Simulation summary

r²SCAN gives a neutral In-on-Pd antisite defect (site 4 of 4) in InPd₉Mg₂ (#123) (24-atom supercell) a density of states within about 0.4 eV of the Fermi energy of 0.644 states/eV per atom. HISS predicts that a (1 1 0) slab of ZnZrSc₄ (#123) (film thickness 4.5 Å) (remark: doubtful: it includes the strain energy of another functional's geometry) has a surface energy of 1.19 J m⁻². PBEsol gives Pt₃CoSe₆ (#148) an E_f of -0.25 eV per atom. PBEsol gives Sn4Ge3C (Cm) (remark: doubtful: the cell and its end members may not have kept one structure) an excess enthalpy over a mechanical mixture of C2/m SnGe and C2/m SnC of 123.4 meV per atom. r²SCAN+D3(BJ) predicts that Li₂SeI₆ (#148) has a m_e* of 0.88 m_0. PBEsol predicts that a (1 0 1) slab of ordered Hf₂Ge₀.₅Si₀.₅ (#124) (film thickness 8.1 Å) has a density of states within about 0.2 eV of the Fermi energy of 0.725 states/eV per atom. PBEsol gives a Sn substitutional on Al in ordered AlP₀.₂₅As₀.₅Sb₀.₂₅ (#121) (1 of 16 replaced) a calculated largest E_g near the Fermi energy of 0.837 eV and a calculated energy of the lowest unoccupied state relative to the highest occupied state of 0.000 eV. LAK gives Al₈Pt₅Ru₃ (#221) an E_f of -0.97 eV per atom. r²SCAN gives a (1 0 0) slab of stannite-type HgCu₂SiTe₄ (film thickness 12.2 Å) (remark: doubtful: the gap is so narrow that the bands may be crossed or inverted) a calculated direct gap E_g,dir of 0.367 eV. PBEsol predicts that a Li substitutional on Cu in Cu₂Pt₃ (#164) (1 of 14 replaced) has a density of states within about 0.4 eV of the Fermi energy of 0.822 states/eV per atom. vdW-DF2 gives the (001) surface of RuGeSi (P4/nmm) (16.1 Å film) (remark: doubtful: it includes the strain energy of another functional's geometry) a surface energy of 0.46 J m⁻². PBEsol gives the (11-20) surface of Mn2Fe4Ni (R-3m) (3.6 Å film) (remark: doubtful) a magnetic moment per atom of 1.81 μB/atom. PBEsol gives the (100) surface of Ir3Ni (I4/mmm) (5.6 Å film) an electron work function of 5.46 eV. rVV10 predicts that a sheet of InGeTe₃ (#148) (thickness 1 layer) has a calculated bandgap energy of 0.71 eV. HSE06 predicts that the (10-10) surface of PdNi2 (P-3m1) (6.7 Å film) has an electron work function of 4.38 eV. PBEsol gives Sb substituting for As (site 4 of 6) in BaAs2 (Pc) (1 in 24) a substitution energy of 0.23 eV. HSE06@PBE predicts that the (101) surface of tetragonal TlS (I4/mcm) (7.7 Å film) has a calculated direct gap E_g,dir of 2.218 eV. As measured, TlS (TlS II, α-NaFeO2 type, R-3m) has an optical gap of 1.0 eV (298 K, metastable high-pressure phase, measured at ambient pressure; approximate, ±0.1 eV, optical absorption). HSE06 predicts that Mg₁₂CSe₁₁ (#9) (intermediate pair) (remark: doubtful) has a calculated largest E_g near the Fermi energy of 1.964 eV. HSE06 predicts that a (0 1 0) slab of InLa₂Ge (#38) (film thickness 9.2 Å) has a calculated bandgap energy of 0.00 eV. vdW-DF-cx gives SiSe (#36) a calculated direct gap E_g,dir of 0.976 eV. r²SCAN gives Fe4Pt4Ni5 (P-1) a cell parameter a of 3.716 Å, a lattice parameter b of 6.919 Å and a lattice constant c of 6.919 Å. DD-RSH-CAM gives an Ir substitutional on Hf in HfGeO₄ (#88) (1 of 10 replaced) a calculated energy of the lowest unoccupied state relative to the highest occupied state of 3.736 eV, a net spin magnetic moment per cell of 1 μ_B and a largest single-site spin moment (m_max) of 0.652 μ_B. PBEsol gives a neutral Ru-on-Pt antisite in RuCo2PtAl4 (R-3m) (32-atom cell, from the pure elements) (remark: doubtful) a formation energy of 0.23 eV. r²SCAN predicts that a neutral Ba vacancy in Ba2UCu2S5 (C2/m) (30-atom cell) (remark: doubtful: the moment doesn't fit the electron count, so bands are partly filled on this k-mesh) has a net spin magnetic moment per cell of 4.105 μ_B and a largest single-site spin moment (m_max) of 1.583 μ_B.